First-principles data

At the mBJ level, GeO5W (Pm, No. 6) (remark: doubtful) shows an electron effective mass of 1.06 m_e.
According to DFT (LDA), AuO8S2Y (Amm2, No. 38) has an electron effective mass of 0.53 m_e.
According to DFT-PBEsol, AlInN3Y (P21, No. 4) (strained +2.4% in shear between [100] and [010]) has an electron effective mass of 0.37 m_e.
According to r²SCAN+D3(BJ), demicheleite-(Br) (bismuth sulfobromide) (+0.75% uniaxial deformation along [010]) has an electron effective mass of 0.42 m_e.
At the DFT-PBE level, ClLi4N (R-3m, No. 166) (under biaxial strain of -3% in the (0001) plane, other dimensions fixed) shows an electron effective mass of 0.49 m_e.
At the DFT-PBEsol level, Al2AsSb (P3m1, No. 156) (remark: doubtful: the gap is so narrow that the bands may be inverted) shows an electron effective mass of 0.10 m_e.
According to WC, Cs2NbO6Ta (P4/mmm, No. 123) has an electron effective mass of 0.40 m_e.
According to DFT-PBEsol, CsNaBeF4 (P63) has an electron effective mass of 0.56 m_e.